surface reaction CH3CH2CH2C_ads → CH3CH2CHC_ads + H_ads on single-crystal Ru(0001) by rev-vdW-DF2 -> dTS(C-H), breaking bond 1.60 Å, ν‡ (magnitude of the imaginary frequency, fixed slab) 808 1/cm, Bader charge on the adsorbate in the transition state (net) -0.48 e, E_ZPE(TS) − E_ZPE(IS) -0.13 eV
splitting of chemisorbed HCHO into adsorbed HCO and a hydrogen adatom on Si-terminated MoSi2(112) with the tetragonal structure by rev-vdW-DF2 -> dTS(C-H), breaking bond 1.75 Å, ν‡ (magnitude of the imaginary frequency, fixed slab) 719 1/cm, Bader charge on the adsorbate in the transition state (net) -1.73 e, E_ZPE(TS) − E_ZPE(IS) -0.18 eV
*CH2CCHCCH2 → *CH2CCHCCH + *H on theta-CuAl2(001) (Al-terminated) by rev-vdW-DF2 -> dTS(C-H), breaking bond 1.78 Å, ν‡ (magnitude of the imaginary frequency, fixed slab) 695 1/cm, Bader charge on the adsorbate in the transition state (net) -3.62 e, E_ZPE(TS) − E_ZPE(IS) -0.17 eV
reaction Mo((CH3)3CN)* + O* → Mo(CH3C(CH2)(CH3)N)* + OH* on Mo(110) by rev-vdW-DF2 (remark: the barrier may be far too high, as the path may not begin at the reactant's lowest pose) -> dTS(C-H), breaking bond 1.55 Å, r(H···O) of the newly forming bond in the transition structure 1.13 Å, ν‡ (magnitude of the imaginary frequency, fixed slab) 788 1/cm, Bader charge on the adsorbate in the transition state (net) -1.78 e, E_ZPE(TS) − E_ZPE(IS) -0.16 eV
reaction Rh(C2H4)2(Cp)* + O* → Rh(cyclo[CCHCHCHCH])(C2H4)2* + OH* on Rh(211) by rev-vdW-DF2 -> dTS(C-H), breaking bond 1.43 Å, r(H···O) of the newly forming bond in the transition structure 1.33 Å, ν‡ (magnitude of the imaginary frequency, fixed slab) 1651 1/cm, Bader charge on the adsorbate in the transition state (net) -0.98 e, E_ZPE(TS) − E_ZPE(IS) -0.28 eV
surface reaction CH3CHCH2_ads → CH3CCH2_ads + H_ads on single-crystal Cu(111) by rev-vdW-DF2 -> dTS(C-H), breaking bond 1.77 Å, ν‡ (magnitude of the imaginary frequency, fixed slab) 750 1/cm, Bader charge on the adsorbate in the transition state (net) -0.26 e, E_ZPE(TS) − E_ZPE(IS) -0.20 eV
reaction Ir(MeCp)(chd)* + O* → Ir(cyclo[CH2CHCHCHCHCH])(MeCp)* + OH* on Ir(211), chd: 1,3-cyclohexadiene by rev-vdW-DF2 (remark: a much lower path may exist) -> dTS(C-H), breaking bond 1.39 Å, r(H···O) of the newly forming bond in the transition structure 1.47 Å, ν‡ (magnitude of the imaginary frequency, fixed slab) 1207 1/cm, Bader charge on the adsorbate in the transition state (net) -0.72 e, E_ZPE(TS) − E_ZPE(IS) -0.11 eV
the reaction CHNH* → CNH* + H* on Si-terminated PtSi(011) (axes b < a < c) by rev-vdW-DF2 -> dTS(C-H), breaking bond 1.75 Å, ν‡ (magnitude of the imaginary frequency, fixed slab) 895 1/cm, Bader charge on the adsorbate in the transition state (net) -0.84 e, E_ZPE(TS) − E_ZPE(IS) -0.21 eV